## Lu5Sn3O (space group Fmmm)
HSE03 results
DOS within ~0.4 eV of EF: 0.499 states/eV per atom

## tetragonal Sc3Ir2Cu (space group P4/mmm, #123)
PET-OMAD-S (machine-learned potential) results
atomic volume: 16.4 Å³/atom

## trigonal Y3AuZn2 (11-20) surface (space group P-3m1, #164), 7.5 Å thick
HSE06 results
work function Φ: 3.63 eV

## Ti3Pt4Si4 (space group Immm)
r2SCAN results
formation energy: -0.90 eV/atom

## tetragonal SrRhZn (100) surface (space group P4/nmm, #129), 4.5 Å thick
r2SCAN results
surface energy σ: 0.90 J/m^2

## Zr2GaSb3 (space group P-4m2), Ta substituting for Zr, 1 in 8
PBEsol results
ΔE_sub: 1.41 eV

## vanadium (V), slab cut parallel to the (111) plane, ~8 Å thick
HISS results
work function Φ: 4.13 eV

## hexagonal YPd2Si (space group P63/mmc, #194), neutral Si monovacancy (V_Si), 32-atom simulation cell
r2SCAN results
DOS within ~0.4 eV of EF: 0.508 states/eV per atom

## orthorhombic Hf5Ga6 (space group Cmmm, #65), neutral Hf monovacancy (V_Hf) (site 1 of 3), 44-atom simulation cell, Hf-rich chemical potentials
PET-OMAD-S (machine-learned potential) results
formation energy E_f: 2.91 eV

## Pd4Cu3Ga2, slab cut parallel to the (10-10) plane, slab thickness of about 7 Å, indexed in the ordered cell, Cu atoms nearest the surface replaced with Mn
PBEsol results
net magnetic moment μ: 0.51 Bohr magnetons per atom

## tetragonal Sc2NiAg (space group P4/mmm, #123), neutral Ag on the Sc site (Ag_Sc), 32-atom simulation cell
BEEF-vdW results
DOS within ~0.4 eV of EF: 0.771 states/eV per atom

## tetragonal Mo8Rh4AlNi3 (space group I4/mmm, #139)
r2SCAN results
formation energy: -0.06 eV/atom

## Zr3RuZn2 (space group P4/mmm)
mBEEF results
DOS within ~0.4 eV of EF: 0.501 states/eV per atom

## Ta2TiSi3C6 (space group P3m1), neutral Ti-on-Ta antisite (site 1 of 2), 36-atom cell, from the pure elements
PBEsol results
formation energy E_f: -0.56 eV

## rhombohedral La2NiTiO6 (11-20) surface (space group R-3, #148), 8.3 Å thick
HISS results
remark: not the ground state
electron affinity χ: 2.21 eV

## tetragonal BaSr4Ca4 (space group I4/mmm, #139), neutral interstitial N atom (N_i), 27-atom supercell, elemental reference states
PBEsol results
formation energy E_f: -1.92 eV

## tetragonal VMo (001) surface (space group P4/nmm, #129), 12.2 Å thick
MACE-MPA-0 (machine-learned potential) results
remark: doubtful: the cells may differ in a second way, such as a distortion that only some of them made, so their differences needn't come from the stated change
surface energy σ: 3.54 J/m^2

## monoclinic RhAu2Bi4 (space group C2/m, #12), neutral Bi on the Rh site (Bi_Rh), 28-atom supercell, elemental reference states
HSE06 results
remark: doubtful: it includes the strain energy of another functional's geometry
formation energy E_f: 2.05 eV

## Cs3TeO4F (space group P-43m), Cl substituting for O, 1 in 16
HSE06 results
calculated ε(lowest unoccupied) − ε(highest occupied): 1.752 eV
net μ_spin per cell: 1 μB
maximum local spin moment: 0.215 μB

## hexagonal ScPdGa (10-10) surface (space group P-62m, #189), 6.3 Å thick
PBEsol results
calculated bandgap: 0.00 eV

## monoclinic Sr5Ca2 (010) surface (space group C2/m, #12), 8.7 Å thick
r2SCAN results
DOS within ~0.2 eV of EF: 1.212 states/eV per atom

## tetragonal Na4InBr5 (001) surface (space group I4/m, #87), 12.2 Å thick
HISS+SOC results
calculated bandgap: 4.32 eV

## tetragonal Y4Rh3Pd (space group P4/mmm, #123), neutral Rh on the Pd site (Rh_Pd), 32-atom simulation cell
r2SCAN results
DOS within ~0.4 eV of EF: 0.482 states/eV per atom

## orthorhombic Cu2SnS2Se (space group Cmc21, #36)
PET-OMAD-S (machine-learned potential) results
Debye temperature (elastic): 257.7 K

## rhombohedral HgCrF6 (space group R-3, #148), Zn-for-Hg substitution (Zn_Hg), 1/4 substitution
HSE06 results
remark: doubtful
calculated largest Eg near the Fermi energy: 2.797 eV

## Rb2Co2NiS4 (space group Fmmm), (110) surface, 7.3 Å film
SevenNet-l3i5 (machine-learned potential) results
surface energy σ: 0.63 J/m^2

## Nb2TeSe5 (space group Pm)
SevenNet-0 (machine-learned potential) results
remark: doubtful: it includes the strain energy of another functional's geometry
formation energy: -0.60 eV/atom

## Sr2Mg2GaSn (space group Pmc21)
PET-OMat-S (machine-learned potential) results
isotropic shear modulus μ (Hill approximation): 19.70 GPa
aggregate Young's modulus Y (VRH): 49.22 GPa
maximum zone-centre phonon frequency ω_max of the modelled cell: 217.8 cm^-1
ΔE_mix vs. Pnma SrMgSn and Pnma SrMgGa: 7.783 meV per atom
Poisson's ratio (Voigt–Reuss–Hill average): 0.249
longitudinal sound velocity vl (polycrystalline): 3.874 km s⁻¹

## tetragonal InGaAs2 (space group I-42m, #121), neutral Ga monovacancy (V_Ga) (site 2 of 2), 32-atom supercell, elemental reference states
r²SCAN-L results
remark: doubtful: it includes the strain energy of another functional's geometry
formation energy E_f: 3.24 eV

## rhombohedral PbCdSe2 (space group R3m, #160), neutral Cd monovacancy (V_Cd), 28-atom simulation cell
r²SCAN+rVV10 results
calculated largest Eg near the Fermi energy: 1.520 eV
calculated ε(lowest unoccupied) − ε(highest occupied): 0.000 eV

## orthorhombic Zr2InN (space group Cmcm, #63)
PBEsol results
Debye temperature (elastic): 391.1 K

## RhCo, slab cut parallel to the (110) plane, ≈9-Å-thick layer, film plane {100} in the underlying cubic frame, outermost Co exchanged for Al
HSE06 results
calculated bandgap: 0.00 eV